Computed values

InGaZnO4 in a low-density amorphous state at 5.53 g/cm³, In atom (with a share of the trapped electrons; neighbours O at 2.08, 2.16, 2.38 and 2.40 Å; nearest metal Ga at 2.76 Å; 1.81 Å from the defect) at an O vacancy (charge 0; the missing O was bonded to 2 In and 2 Ga; nearest metals Ga at 1.7 Å, In at 1.8 Å, In at 2.4 Å, Ga at 2.5 Å and In at 3.3 Å) / r2SCAN (remark: not checked against measurements; a learned potential made the glass; with the core hole its sign may differ) / initial-state In 1s binding-energy shift (relative to its element's mean in the defect-free film): 0.25 eV / initial-state In 1s binding-energy shift (relative to the same atom without the defect): -0.17 eV